With BEEF-vdW, we obtain for MnPd3Au2Ni6 [Pmm2] a net magnetic moment μ of 0.65 Bohr magnetons per atom. Calculations on a PbMnTeO6(11-20) slab [#149] (film thickness 7.7 Å) with HLE16 (remark: not the ground state) yield a net magnetic moment μ of 0.33 Bohr magnetons per atom. Calculations on the (100) surface of WRh2Co [Ama2] (8.5 Å film) with DFT-PBEsol yield a net magnetic moment μ of 0.23 Bohr magnetons per atom. With DFT-HSE06, we obtain for the (001) surface of Fe2GeO5 [Cmcm] (14.2 Å film) a net magnetic moment μ of 1.08 Bohr magnetons per atom. Calculations on a FeCo(110) slab [#221] (film thickness 7.9 Å) with DFT-HSE06 yield a net magnetic moment μ of 2.48 Bohr magnetons per atom. With DFT-r2SCAN, we obtain for a film with its surfaces parallel to the (11-20) planes of MoBaF6 (roughly 11 angstroms thick, using the ordered phase's crystallographic axes, outermost fluorine atoms replaced by chlorine) a net magnetic moment μ of 0.25 Bohr magnetons per atom. With DFT-HSE06, we obtain for a rhombohedral neodymium oxide fluoride(0001) slab (film thickness 13.0 Å) a net magnetic moment μ of 1.00 Bohr magnetons per atom. With DFT-HSE06, we obtain for a SnNi3Pt4(100) slab [#139] (film thickness 7.8 Å) (remark: doubtful: the cells may be in different spin or electronic states, so their differences needn't come from the stated change) a net magnetic moment μ of 0.52 Bohr magnetons per atom.